We ran r2SCAN+rVV10 on a Cr dopant on a Nb site in TiNb₂Mo₃ (No. 123) (1 out of 8) and found that its density of states within about 0.4 eV of the Fermi level is 0.964 states/eV per atom.

When a film, in (010) orientation, of ScHfAu₄ (thickness ≈ 9 Å, indexed as {100} in the underlying tetragonal cell, Ag substituted for the outermost Au) is calculated with GGA-PBEsol, the density of states within about 0.2 eV of the Fermi level is 0.488 states/eV per atom.

We ran r²SCAN on a neutral Sc-on-Zn antisite in Sc5Pd4Zn (P4/mmm) (40-atom cell, from the pure elements) and found that its formation energy is 1.83 eV.

When a F dopant on an O site in infinite-layer CaCuO₂ (1 out of 16) is calculated with r²SCAN, the density of states within about 0.4 eV of the Fermi level is 0.160 states/eV per atom.

We ran GGA-PBEsol on the (11-20) surface of BaOsF6 (R-3m) (11.3 Å film) and found that its net magnetic moment is 0.25 μB per atom.

We ran r2SCAN+D3(BJ)-ATM on a neutral Pt vacancy (site 2 of 3) in ZrSnPt3Se10 (P3m1) (45-atom cell) and found that its density of states within about 0.4 eV of the Fermi level is 0.286 states/eV per atom.

We ran vdW-DF-cx on a neutral O vacancy (site 9 of 9) in YZr4O9 (P1) (28-atom cell) and found that its density of states within about 0.4 eV of the Fermi level is 0.187 states/eV per atom.

We ran OFR2 on an Al dopant on a Cr site in BaCrS₃ (No. 194) (1 out of 6) and found that its density of states within about 0.4 eV of the Fermi level is 0.520 states/eV per atom, its spin polarisation near the Fermi level is 51.08 % and its largest spin moment on one atom is 2.063 μB.

We ran HSE on a Ru dopant on an Ir site in Sr₅Ir₃O₁₂ (No. 189) (1 out of 6) and found that its spin polarisation near the Fermi level is 84.02 %, its net spin moment of the cell is 1 μB and its largest spin moment on one atom is 1.297 μB.

We ran GGA-PBEsol on CaLa₃Rh₄Sn₈ (No. 8) and found that its density of states within about 0.4 eV of the Fermi level is 0.433 states/eV per atom, its highest zone-centre vibration of the computed cell is 188.8 cm⁻¹ and its energy of mixing from CaRhSn2 and LaRhSn2 in the Cmcm structure is -0.249 meV/atom.

When VFe₂Sn₂Pb (No. 65) is calculated with GAM, the density of states within about 0.4 eV of the Fermi level is 0.809 states/eV per atom, the spin polarisation near the Fermi level is -9.59 % and the largest spin moment on one atom is 2.606 μB.

We ran r2SCAN+SOC on a neutral Zn vacancy in ScZnGa₅ (No. 123) (simulation box of 28 atoms) and found that its density of states within about 0.4 eV of the Fermi level is 0.331 states/eV per atom.